Q: What does PBE+D3(BJ) give for Na$_{6}$PBi (R$\bar{3}$m, rhombohedral) (+1.2% (0001) biaxial strain)?
A: The cell volume per atom is 23.8 Å3/atom.